Calculations on Ti2CrPt9 (space group P4/mmm) with GGA-PBEsol yield a density of electronic states g(E) within roughly 0.4 eV on either side of the Fermi level of 0.707 states/eV per atom, a DOS spin polarization near EF of 43.79 % and a largest atomic spin magnetic moment of 3.014 μ_B.